Cu(NO3)2 (Pmn21)
functional: r²SCAN
hole mass (along b): 2.2 m_e
hole mass (along c): 3.9 m_e
hole mass (along a): 5.7 m_e

Ba(NO3)Cl (#62)
functional: r²SCAN
hole mass (along b): 2.1 m_e
hole mass (along a): 15 m_e
hole mass (along c): 28 m_e

Ba2Sb2O2Se3 (#12)
functional: r2SCAN+rVV10
hole mass (at 10° from the normal to the bc plane): 0.29 m_e
hole mass (along b): 0.62 m_e
hole mass (at 10° from c): 1.6 m_e

Cs2Mg2Te2Se (#12)
functional: r2SCAN+rVV10
hole mass (along b): 0.96 m_e
hole mass (at 20° from the normal to the ab plane): 3.9 m_e
hole mass (along [10−1]): 38 m_e

RbCu2Br2Cl (#63)
functional: r2SCAN+rVV10
hole mass (along c): 6.9 m_e
hole mass (along b): 22 m_e
hole mass (along a): 24 m_e

C6H10Cl2N2 (#15)
functional: r2SCAN+rVV10
hole mass (at 5° from c): 1.6 m_e
hole mass (at 5° from the normal to the bc plane): 4.2 m_e
hole mass (along b): 8.6 m_e

CH2N5Rb (Pnma)
functional: r2SCAN+rVV10
hole mass (along a): 8.5 m_e
hole mass (along c): 15 m_e
hole mass (along b): 18 m_e

PbLu2Br2 (R-3m)
functional: r2SCAN+rVV10
hole mass (in the ab plane): 0.47 m_e
hole mass (along c): 12 m_e

CaCuRhF6 (#102)
functional: r²SCAN
hole mass (in the ab plane): 23 m_e

WO3 (#14)
functional: r²SCAN
hole mass (at 2° from the normal to the bc plane): 0.99 m_e
hole mass (at 2° from c): 1.4 m_e

AgZnPS4 (#33)
functional: r²SCAN
hole mass (along a): 1.1 m_e
hole mass (along b): 1.1 m_e
hole mass (along c): 1.7 m_e

AlC3NS2Cl5 (P-1)
functional: r2SCAN+rVV10
hole mass (at 7° from a): 2.4 m_e
hole mass (at 22° from b): 16 m_e
hole mass (at 19° from the normal to the ab plane): 31 m_e

Nb2O2F3 (#15)
functional: r²SCAN
hole mass (along c): 1.1 m_e
hole mass (along b): 1.4 m_e
hole mass (normal to the bc plane): 14 m_e

Cu2Ga2TeS3 (C2)
functional: r²SCAN
hole mass (at 25° from the normal to the ab plane): 0.36 m_e
hole mass (along b): 0.80 m_e
hole mass (at 25° from a): 1.8 m_e

C10H11N3OS (#2)
functional: r2SCAN+rVV10
hole mass (at 14° from the normal to the bc plane): 11 m_e
hole mass (at 14° from c): 28 m_e
hole mass (at 21° from the normal to the ac plane): 35 m_e

Fr2S2 (#71)
functional: r2SCAN+rVV10
hole mass (along b): 0.89 m_e
hole mass (along c): 1.3 m_e
hole mass (along a): 1.9 m_e

MgCdGe2P4 (#82)
functional: r²SCAN
hole mass (in the ab plane): 0.58 m_e
hole mass (along c): 0.39 m_e

CsAcCoO4 (#11)
functional: r2SCAN+U
hole mass (at 9° from the normal to the bc plane): 25 m_e
hole mass (at 9° from c): 44 m_e

Ti3SeBr4Cl3 (#143)
functional: r2SCAN+U+rVV10
hole mass (in the ab plane): 6.5 m_e
hole mass (along c): 8.7 m_e

PbAlPuO6 (#163)
functional: r²SCAN
hole mass (in the ab plane): 2.1 m_e
hole mass (along c): 1.1 m_e

LiCrHfS4 (Imma)
functional: r²SCAN
hole mass (along a): 1.8 m_e
hole mass (along c): 2.4 m_e
hole mass (along b): 2.4 m_e

InP4N7 (#31)
functional: r²SCAN
hole mass (along a): 1.1 m_e
hole mass (along b): 2.1 m_e
hole mass (along c): 3.6 m_e

RaAg2O4 (#88)
functional: r²SCAN
hole mass (in the ab plane): 5.7 m_e
hole mass (along c): 5.2 m_e

CaPbSe2 (#123)
functional: r2SCAN+rVV10
hole mass (in the ab plane): 0.14 m_e
hole mass (along c): 0.17 m_e